DFT results

compound, space group, system, functional, remark, specific surface energy [J/m²], experimental value
Au5CuSn6, P-3m1, "(10-10) surface, 3.7 Å film", PET-OMAD-S (machine-learned potential), -, 0.58, -
HfO2(100) slab, "Pca2_1, no. 29", film thickness 5.2 Å, PET-OMAD-S+D3(BJ) (machine-learned potential), -, 1.77, -
MgPbSSe, R3m, "(11-20) surface, 4.0 Å film", PBE, -, 0.18, -
Pb2SeS, P4/mmm, "(110) surface, 6.1 Å film", LDA, doubtful: it includes the strain energy of another functional's geometry, 0.23, -
delafossite LaCuO2, R-3m, "(11-20) surface, 9.5 Å film", SevenNet-l3i5 (machine-learned potential), -, 0.71, -
TiGe2O6(001) slab, "C2, no. 5", film thickness 11.6 Å, PBEsol, -, 0.72, -
AuCu3Sn4(10-10) slab, "P-3m1, no. 164", film thickness 7.4 Å, PBE+D3(BJ), doubtful: it includes the strain energy of another functional's geometry, 1.12, -
PbSeO3, P21/m, "(001) surface, 6.4 Å film", PET-OMat-S (machine-learned potential), -, 0.09, -
W2Si3Ge, Amm2, "(010) surface, 4.6 Å film", PET-MAD-S 1.6 (machine-learned potential), -, 2.08, -
ordered ZnSe0.2Te0.8(100) slab, "Imm2, no. 44", film thickness 8.5 Å, PBEsol, -, 0.34, -
In2O3, C2/m, "(100) surface, 12.9 Å film", PBE, -, 0.50, -
rock-salt YSb, Fm-3m, "(001) surface, 12.2 Å film", PBE, doubtful: it includes the strain energy of another functional's geometry, 0.54, -
Si2GeN4, P21/m, "(010) surface, 5.9 Å film", revPBE+D3(BJ), doubtful: it includes the strain energy of another functional's geometry, 2.75, -
ordered W0.75Mo0.25(0001) slab, "R-3m, no. 166", film thickness 5.5 Å, EAM (force field), -, 3.17, -
TiNb2CN2(10-10) slab, "P-3m1, no. 164", film thickness 5.4 Å, PBE, -, 2.29, -
ZrNiGe2, Pmn21, "(100) surface, 7.8 Å film", SevenNet-0 (machine-learned potential), -, 1.16, -
SnGeSb2Se2Te3(010) slab, "Cm, no. 8", film thickness 5.9 Å, MACE-MPA-0 (machine-learned potential), -, 0.06, -
ordered Ta0.5Nb0.5C(11-20) slab, "R-3m, no. 166", film thickness 7.9 Å, WC, doubtful: it includes the strain energy of another functional's geometry, 3.62, -
InBP2, R3m, "(11-20) surface, 3.6 Å film", PET-MAD-S 1.6 (machine-learned potential), -, 0.24, -
FeCo2, P-3m1, "(0001) surface, 12.3 Å film", PBEsol, doubtful: it includes the strain energy of another functional's geometry, 2.87, -
TiGeSi(100) slab, "Fdd2, no. 43", film thickness 6.1 Å, PBEsol, -, 2.08, -
α-Bi2O3, P21/c, "(100) surface, 10.8 Å film", SevenNet-l3i5 (machine-learned potential), -, 0.41, -
ordered Cd0.5Hg0.5Te(11-20) slab, "P3m1, no. 156", film thickness 11.5 Å, r2SCAN, -, 0.18, -
WTiO4(100) slab, "Pmma, no. 51", film thickness 7.9 Å, optB86b-vdW+U, doubtful: it includes the strain energy of another functional's geometry, 1.32, -
ReCoP(010) slab, "Pnma, no. 62", film thickness 7.6 Å, PET-OMat-S (machine-learned potential), -, 2.24, -
In3AsSb2(11-20) slab, "P3m1, no. 156", film thickness 6.8 Å, PBE, doubtful: it includes the strain energy of another functional's geometry, 0.36, -
ordered Cd0.5Hg0.5Se0.25Te0.75(11-20) slab, "P3m1, no. 156", film thickness 6.8 Å, PET-OMat-S (machine-learned potential), -, 0.13, -
VTaC2, R-3m, "(10-10) surface, 4.4 Å film", LDA, -, 4.12, -
fcc Au(111) slab, -, film thickness 21.2 Å, revPBE+D3(BJ), doubtful: it includes the strain energy of another functional's geometry, 1.80, "Au (fcc, Fm-3m): mean surface energy 1.4 J/m²"
NiCu5(100) slab, "C2/m, no. 12", film thickness 8.2 Å, LDA, doubtful: it includes the strain energy of another functional's geometry, 1.88, -
InAlN2, P3m1, "(11-20) surface, 9.9 Å film", PBE+D4, doubtful: it includes the strain energy of another functional's geometry, 1.62, -
W2Cr5, C2/m, "(110) surface, 8.0 Å film", r2SCAN, doubtful, 3.68, -